First-principles data

V_O point defect at the 180° DW on (010) in o-HfO2 (Pca2_1), with the tetragonal pattern reversed and the polar layers in register, which is locally Pbca, at -2% biaxial strain across the polar axis, charge +2, defect at (0.25, 0.75, 0.25) of the non-polar parent's cell, 3-fold O site, one defect per 52 Å² of wall by r2SCAN+rVV10 (remark: not checked against measurements; uncorrected for its images' field, which can attract the wall) → defect binding energy at the domain wall, where positive values favour binding -0.004 eV, energy difference between the two domains (absolute value) 0.000 eV
SiCl3I adsorbed on Ni/Si-terminated NiSi(010) (axes b < a < c) by optB88-vdW//rev-vdW-DF2 (remark: the same calculation in rev-vdW-DF2 missed its lab check) → Ead (negative = bound) -0.70 eV, formation energy referenced to gas-phase HCl, SiH4, HI and H2 -3.80 eV
B2H6 on the GaN(0001) surface with 3/4 ML OH and 1/4 ML H2O on the top Ga atoms, not dissociated, surface concentration 0.95E14 cm-2 by ωB97M-V//r2SCAN+rVV10 (remark: not checked against measurements; the slab has an unscreened polarization field; the surface is metastable, as it has a lower form; at best metastable, as a reacted form is lower in r2SCAN+rVV10) → energy of adsorption, negative when adsorption is favorable -0.32 eV
bare GaAs (110) substrate, surface As atom (bonded to 3 Ga, and to Ga of the adsorbate; 0.1 Å below the adsorbate-free surface's top heavy atom) beside intact adsorbed GaMe3, coverage 0.74 × 10¹⁴ cm⁻² by PBEsol ΔSCF on r2SCAN+rVV10 geometries (remark: its lab check passed, but had no case like this; its calibration, in a metal, may not carry over; at best metastable, as a reacted form is lower) → binding energy Eb of the arsenic 3d5/2 level with respect to the vacuum level of the surface without adsorbates (calibrated to one measured line) 45.77 eV
In2O3 (amorphous), In atom (with a share of the trapped electrons; neighbours O at 2.14, 2.16, 2.19, 2.22 and 2.29 Å; nearest metal In at 2.86 Å; 2.12 Å from the defect) at an O vacancy (charge 0; the missing O was bonded to 4 In; nearest metals In at 1.9 Å, In at 2.1 Å, In at 2.3 Å, In at 2.8 Å and In at 3.9 Å) by r2SCAN ΔSCF (remark: not checked against measurements; a learned potential made the glass; the structure isn't a minimum in HSE06; it may ionize in a larger cell) → In 3d BE shift vs. mean In BE of the defect-free film -0.20 eV
AlN (aluminum nitride), V_Al–Ge_Al complex, charge +1, spin 3/2, about Cs symmetry, nucleus: N with 1 Ge at 1.81 Å and 2 Al at 1.85 Å, 3.41 Å from the atom with the most spin by HSE06 → ¹⁴N principal hyperfine coupling constant (smallest in magnitude) 3.50 MHz, ¹⁴N principal hyperfine coupling constant (middle by magnitude) 3.64 MHz, principal ¹⁴N hyperfine coupling constant of largest magnitude 11.2 MHz, core spin-polarisation contribution to the ¹⁴N Fermi contact term -2.60 MHz
amorphous phase of Al2SiO5, reaction Al-O + HCl → Al-Cl + H-O of one molecule with one Al-O bond, one typical bond, r = 1.91 Å, θ(Al–O–Al) = 95°/164° to it, nearest neighbors of attacked Al: 6 O, of leaving O: 3 Al by r2SCAN on r2SCAN+rVV10 geometries (remark: the same calculation in r2SCAN+rVV10 missed its lab check on reaction energies; a learned potential made the glass; other bonds change too; the search is unsure in glasses with a metal; the molecule falls apart with no barrier) → ΔrE relative to the infinitely separated molecule and glass, negative if exoergic 1.24 eV
N-Si2 dangling bond near the polar GaN/Si3N4 interfaces, 2.7 Å into the amorphous Si3N4 from interface 1, the Ga face, (0001), of GaN against Si3N4, total charge 0, reaction: N-H + H′2 → N-H′ + HH′ by r2SCAN + transition-state theory with a kT/h prefactor (remark: one path at one site in one model; only one step of a longer route, starting from an intermediate; not checked against measurements) → log10 kf (kf in s⁻¹, ZPE-corrected) at 125 °C -2.6, log10 kf (kf in s⁻¹, ZPE-corrected) at 400 °C 4.0, common logarithm of the zero-point-corrected back-reaction rate in s⁻¹ at 125 °C -2.6, common logarithm of the zero-point-corrected back-reaction rate in s⁻¹ at 400 °C 4.0